{"formula": "MgO", "sg": "Fm-3m", "case": "Co on Mg's site, charge +1", "xc": "r2SCAN meta-GGA", "distance from Co to O (the 6 nearest O) [Å]": 1.99, "stretching force constant between Co and O (the 6 nearest O) [eV/Å²]": 4.7}